Compound, Symmetry, Case, Functional, Remark, Result
MoRe2O9, P4/mmm, +2% biaxial strain in the (100) plane, MACE-MPA-0 (machine-learned potential), -, energy relative to the unstrained structure 18.11 meV/atom; average of the two in-plane principal stresses (tension taken as positive) 9.778 GPa
GeSc4Te7, P-3m1, -, DFT (PBEsol), doubtful: it includes the strain energy of another functional's geometry, ΔH_f -0.98 eV/atom